| formula | symmetry | method | remark | mixing enthalpy with respect to Pm-3m Ti3TaN and Pm-3m Zr3TaN [meV per atom] |
|---|---|---|---|---|
| ordered Zr1.5Ti1.5TaN | Fmmm | SevenNet-l3i5 (machine-learned potential) | doubtful: the cell and its end members may not have kept one structure | -1.661 |
| Zr5TiTa2N2 | I4/mmm | SevenNet-l3i5 (machine-learned potential) | doubtful: the cell and its end members may not have kept one structure | 1.696 |